Formula  Symmetry  Case  Method  Remark  Total magnetic moment per atom [μB/atom]
monoclinic MnFeCo3Pd3  C2/m  -  PBEsol  -  1.55
FePtCu2  P4mm  (110) surface, 7.6 Å film  HSE06  -  0.91
orthorhombic FeSO4  Pmn21  (100) facet, 5.9 Å film  r2SCAN  not the ground state  0.67
trigonal Co3AgCu2  P3m1  (11-20) facet, 7.7 Å film  optPBE-vdW  -  0.84
tetragonal Cr2Pd5Pt  I4/mmm  -  r2SCAN  not the ground state  0.78
hexagonal Y3MnAl3Si2  P-62m  (10-10) facet, 11.8 Å film  HSE03  not the ground state  0.36
orthorhombic FeNi4Al3  Cmmm  -  PBEsol  not the ground state  0.37
trigonal FeCo2  P-3m1  (11-20) facet, 7.9 Å film  BEEF-vdW  -  2.09
orthorhombic Co3Si  Cmcm  (010) facet, 11.0 Å film  r2SCAN+rVV10  -  0.98
orthorhombic Co3Ni  Pmmn  (100) facet, 7.9 Å film  rev-vdW-DF2  -  1.41
FeCoSi  Pnma  -  vdW-DF-cx  -  0.82
trigonal Sn2NiF6  P-3  -  PBEsol  -  0.22
monoclinic CaCr2O6  C2/m  -  BLYP  -  0.22
trigonal Hf2CoCuGe2  P3m1  (11-20) facet, 6.1 Å film  r2SCAN  -  0.12
monoclinic RuCo2Ni2  C2/m  (100) facet, 10.8 Å film  AM05  -  0.85
hexagonal Co  P6/mmm  (0001) facet, 8.0 Å film  LDA  -  1.60